Calculated properties

tetragonal SrNi4Sn2 (space group I4/mcm, tetragonal), (1 0 1) surface, t_film = 5.5 Å | HSE06 (remark: doubtful: it includes the strain energy of another functional's geometry) | surface formation energy: 1.19 J/m2
chalcopyrite CuGaTe2, neutral gallium interstitial (Ga_i), cell size N_atoms = 32 | r²SCAN | maximum atomic displacement in the host lattice: 0.236 Å
hexagonal MgAuIn (space group P-62m, hexagonal), neutral vacant indium site (VIn), cell size N_atoms = 27 | r²SCAN | average outward movement of the atoms coordinating the defect site: -0.106 Å | maximum atomic displacement in the host lattice: 0.273 Å
monoclinic La2Fe2P2N (space group C2/m, monoclinic), (1 1 0) surface, t_film = 10.4 Å | r²SCAN | mean nearest-neighbour (NN) spacing: 2.110 Å | film thickness (nucleus to nucleus): 9.617 Å | minimum atomic pair distance r_min: 1.730 Å